With PBE0-D3(BJ)/SMD//B3LYP-D4 with no outer waters, we obtain for the aqueous conversion of [Ga(C6H5O7)(OH)(H2O)2]⁻ (octahedral, singlet, ligand bound by 1 alcohol O and 2 carboxyl O, protonated at carboxyl O) to [Ga(C6H6O7)(OH)2]⁻ (tetrahedral, singlet, ligand bound by 1 alcohol O and 1 carboxyl O, protonated at carboxyl O ×2) (balanced by liquid water; ligand, in any protonation state: citrate) (remark: not checked against measurements) a ΔG°(25 °C) of 2.4 kJ mol⁻¹.